Calculated properties

According to HSE03, KCuS in Cmcm has a transverse wave speed c$_T$ in a polycrystalline solid of 1.312 km s⁻¹ and a Debye temperature Θ$_D$ from the average sound velocity of 138.5 K.
At the PET-OMAD-S (machine-learned potential) level, rhombohedral Bi2Au3NaKCs in R3m, No. 160 shows a transverse wave speed c$_T$ in a polycrystalline solid of 1.016 km s⁻¹ and a Debye temperature Θ$_D$ from the average sound velocity of 108.6 K.